At the r²SCAN+rVV10 level, a surface Ru atom (bonded to H and 9 Ru; 1.2 Å below the adsorbate-free surface's top heavy atom; one of 2 alike) beside reacted SiH3Cl (split into ClHSi (on O and Ru) and 2 × H (on Ru)) on Ru(0001) surface with a 1/4 ML p(2×2) oxygen adlayer in hcp hollow sites (surface concentration Γ = 0.99 nm⁻²) (remark: other products may be lower) shows a Ru–H bond length of 1.91 Å, a lower end of the Ru–Ru bond-length range of 2.54 Å and a length of the longest ruthenium–ruthenium bond of 2.74 Å.